Computed values

r2SCAN+rVV10 shifted to the HSE06 gap run on LiCdSBr (No. 156) finished: ordinary-ray index of refraction at a wavelength of 589 nm = 2.11, refractive index for 589 nm light polarised parallel to the c-axis = 1.98
r2SCAN shifted to the HSE06 gap run on CuScSnS3 (No. 62) finished: RI at 589 nm (along a) = 3.10, refractive index n along [010] at λ = 589 nm = 3.15, refractive index for 589 nm light polarised parallel to the c-axis = 3.26
r2SCAN+U shifted to the HSE06 gap run on BaMo(BO3)2 (No. 2) finished: 589 nm refractive index for polarization 50° off the c-axis = 1.84, n(589 nm) at 28° from the b axis = 1.98, refractive index n at 15° from [100] (λ = 589 nm) = 2.08
r2SCAN+rVV10 shifted to the HSE06 gap run on KSbTe2S6 (No. 146) finished: ordinary-ray index of refraction at a wavelength of 589 nm = 3.93, refractive index for 589 nm light polarised parallel to the c-axis = 3.21